Simulation summary

- monoclinic hafnium titanium vanadium selenide (HfTi2VSe8) (space group P2/m, #10): HSE06+D3(BJ) (remark: doubtful: it includes the strain energy of another functional's geometry) energy of formation -1.21 eV/atom
- monoclinic cesium silver gold iodide (Cs6AgAu3I2) (space group C2, #5): HSE06 energy of formation -0.69 eV/atom
- Mg3Au2Ag2 (space group R-3m): r2SCAN+SOC (remark: doubtful: it includes the strain energy of another functional's geometry) energy of formation -0.39 eV/atom
- trigonal Pt2SeS3 (space group P-3m1, #164): LDA (remark: doubtful: it includes the strain energy of another functional's geometry) energy of formation -0.57 eV/atom
- monoclinic Bi5SbS4Te5 (space group Cm, #8): PET-OMat-S+D3(BJ) (machine-learned potential) energy of formation -0.27 eV/atom
- hexagonal intermetallic LaPdHg (space group P-62m, #189): rev-vdW-DF2 (remark: doubtful: it includes the strain energy of another functional's geometry) energy of formation -0.74 eV/atom
- monoclinic Ga8TeSe3S4 (space group Cm, #8): LDA (remark: doubtful: it includes the strain energy of another functional's geometry) energy of formation -0.58 eV/atom
- monoclinic Pt3SeS5 (space group Cm, #8), 2D form, 1 layer: PET-OMat-S+D3(BJ) (machine-learned potential) energy of formation -0.33 eV/atom
- tetragonal intermetallic Ta5RhPt4 (space group P4/mmm, #123): r2SCAN+SOC (remark: doubtful: it includes the strain energy of another functional's geometry) energy of formation -0.64 eV/atom
- Ba4SnGeP4 (space group P21): PBEsol energy of formation -0.86 eV/atom
- V3Mn2Al2 (space group R-3m): PET-OMat-S (machine-learned potential) energy of formation -0.28 eV/atom
- monoclinic Zn8Se3Te5 (space group Cm, #8): BEEF-vdW (remark: doubtful: it includes the strain energy of another functional's geometry) energy of formation -0.53 eV/atom
- trigonal intermetallic Cu2Al (space group P-3m1, #164): HSE06 (remark: doubtful: it includes the strain energy of another functional's geometry) energy of formation -0.22 eV/atom; vs measured: Cu2Al (γ): formation enthalpy = -68.9 kJ/mol
- monoclinic barium copper antimonide (Ba3Cu4Sb4) (space group C2/m, #12): PET-MAD-S 1.6 (machine-learned potential) energy of formation -0.69 eV/atom
- monoclinic intermetallic MnCoPtNi6 (space group Cm, #8): r²SCAN (remark: doubtful: it includes the strain energy of another functional's geometry) energy of formation -0.10 eV/atom
- tetragonal thorium iridium germanide (ThIr2Ge2) (space group P4/nmm, #129): r2SCAN+D3(BJ)-ATM (remark: doubtful: it includes the strain energy of another functional's geometry) energy of formation -0.90 eV/atom
- Ca2TiGeO6 (space group I4/m): SCAN (remark: doubtful: it includes the strain energy of another functional's geometry) energy of formation -3.04 eV/atom
- Hf3TiP4 (space group P3m1): OFR2 (remark: doubtful: it includes the strain energy of another functional's geometry) energy of formation -1.34 eV/atom
- orthorhombic intermetallic RuCo2Rh3Al6 (space group Pmm2, #25): MACE-MPA-0 (machine-learned potential) energy of formation -0.87 eV/atom
- tetragonal intermetallic MgHf12In3 (space group P4/mmm, #123): rev-vdW-DF2 (remark: doubtful: it includes the strain energy of another functional's geometry) energy of formation -0.08 eV/atom
- Fe4Si7Ge (space group Imm2): AM05 (remark: doubtful: it includes the strain energy of another functional's geometry) energy of formation -0.21 eV/atom
- CdO (space group Pm-3n): r2SCAN+rVV10 (remark: doubtful: it includes the strain energy of another functional's geometry) energy of formation -1.08 eV/atom; vs measured: CdO (monteponite, Fm-3m): formation enthalpy = -258.2 kJ/mol, or -1.338 eV/atom
- monoclinic strontium yttrium gold selenide (SrYAuSe3) (space group P21/m, #11): GAM (remark: doubtful: it includes the strain energy of another functional's geometry) energy of formation -1.09 eV/atom
- tetragonal titanium tantalum niobium carbide (TiTa2NbC4) (space group I-4m2, #119): r²SCAN energy of formation -0.85 eV/atom
- monoclinic BaSr3Cd4Sb4Br4 (space group Pm, #6): PET-MAD-S 1.6 (machine-learned potential) energy of formation -1.37 eV/atom
- Ti3Co2Si3 (space group Cmcm): MACE-MPA-0 (machine-learned potential) energy of formation -0.79 eV/atom
- tetragonal Sr2TeH2 (space group I4/mmm, #139): PBEsol energy of formation -1.06 eV/atom
- orthorhombic Ti2FeIr2PdZnGa (space group I212121, #24): r²SCAN energy of formation -0.64 eV/atom
- monoclinic Cd3BPO7 (space group Cm, #8): PBEsol energy of formation -1.84 eV/atom
- cubic barium palladium germanide (BaPdGe) (space group P213, #198): WC (remark: doubtful: it includes the strain energy of another functional's geometry) energy of formation -0.82 eV/atom
- rhombohedral Lu4SnGe3O14 (space group R-3m, #166): PBEsol energy of formation -2.70 eV/atom
- monoclinic MoReS3Se (space group Cm, #8): r2SCAN+D3(BJ) energy of formation -0.67 eV/atom